Simulation summary

| formula | symmetry | system | method | remark | γ_surf [J m-2] |
|---|---|---|---|---|---|
| L12 Pt₃In(111) slab | Pm3̄m, #221 | - | r2SCAN | - | 1.42 |
| Ba₂CuNbO₆(110) slab | Fm3̄m, #225 | - | r2SCAN | - | 1.05 |
| Pd₃Pb₃Bi₄(103) slab | P4/m, #83 | - | r2SCAN | - | 0.50 |
| Ba₂Si₅N₈(112) slab | Pmn2₁, #31 | - | r2SCAN | may be polar | 1.91 |
| VReSi₄(100) slab | Cmmm, #65 | - | r2SCAN | - | 2.11 |
| Mg8Cd16Zn7PdO32 | C2/m | (001) surface | r2SCAN | - | 0.68 |
| BeAl2C2 | P-3m1 | (10-10) surface | r2SCAN | - | 1.72 |
| Na₈Bi₃Nb₅O₂₄(0001) slab | R3, #146 | - | r2SCAN | - | 0.42 |